Cs4Te5Se (Cm) / revTPSS (remark: doubtful: it includes the strain energy of another functional's geometry) / Cs2Te3–Cs2Se3 mixing energy (Cc endmembers as reference) 22.52 meV/atom
Cs2Se2Te (No. 36) / PW91 (remark: doubtful: it includes the strain energy of another functional's geometry) / Cs2Te3–Cs2Se3 mixing energy (Cc endmembers as reference) -35.23 meV/atom